Calculated properties

LaY₃O₆ (R3̄, #148), R3 order with 12% unlike pairs; MACE-MPA-0 (machine-learned potential); energy relative to the R3 order with 50% unlike pairs: 6.328 meV/atom
InAl3O6 (R-3), R-3 order with 50% unlike pairs; LDA (remark: doubtful: it includes the strain energy of another functional's geometry); energy relative to the R3 order with 50% unlike pairs: 29.50 meV/atom